GGA-PBEsol run on MoCrAlC (P63mc), neutral Al-on-Mo antisite, 32-atom cell, from the pure elements finished: defect formation energy = 0.85 eV
GGA-PBEsol run on Cs2HF (R-3m), neutral copper in an interstitial position, 28-atom cell, from the pure elements finished: defect formation energy = 1.92 eV
PET-OMat-S (machine-learned potential) run on Ge5Si7 (P3m1), neutral missing germanium atom (site 1 of 5), 36-atom cell, Ge-rich finished: defect formation energy = 3.46 eV
GGA-PBEsol run on spinel ZnGa2O4 (Fd-3m), neutral missing zinc atom, 28-atom cell, from the pure elements finished: defect formation energy = 6.57 eV
r²SCAN run on C54-TiSi2, neutral missing silicon atom, 36-atom cell, Si-rich (remark: doubtful: it includes the strain energy of another functional's geometry) finished: defect formation energy = 2.36 eV
r²SCAN run on Ga3As2Sb (Cm), neutral antimony on the arsenic site (site 1 of 4), 36-atom cell, from the pure elements finished: defect formation energy = 0.57 eV
GGA-PBEsol run on MgFe2O4 (I4_1/amd), neutral iron on the magnesium site, 28-atom cell, from the pure elements finished: defect formation energy = 2.86 eV
r²SCAN run on Nb2Mo4IrPt (Pm), neutral missing niobium atom (site 1 of 2), 32-atom cell, from the pure elements finished: defect formation energy = 2.95 eV
SevenNet-l3i5 (machine-learned potential) run on Zn4SSeTe2 (Cm), neutral oxygen in an interstitial position, 32-atom cell, from the pure elements finished: defect formation energy = -0.19 eV
r²SCAN run on W4MoC5 (Cm), neutral missing carbon atom (site 5 of 5), 30-atom cell, from the pure elements finished: defect formation energy = 2.79 eV
r²SCAN run on NaAlSi (P4/nmm), neutral O interstitial, 24-atom cell, from the pure elements (remark: doubtful) finished: defect formation energy = -3.55 eV
DFT-LDA run on TiVSi4 (P2/c), neutral missing titanium atom, 24-atom cell, from the pure elements finished: defect formation energy = 3.43 eV